Computed values

| Crystal | Case | Theory | Remark | Potential energy V (zero for the slab at rest with the projectile far away) [eV] |
|---|---|---|---|---|
| rearranged form of bare β-Si3N4(0001) | one impact of a neutral 25 eV Ar atom, incident along the normal, aimed at a point 0.1 Å from the highest atom, which is N, on a line that passes 0.10 Å from N at the top and 1.47 Å from Si 0.6 Å below the top, slab at 0 K, at the moment of the greatest force on the projectile | r2SCAN | not checked against measurements; one trajectory, not a mean | 9.89 |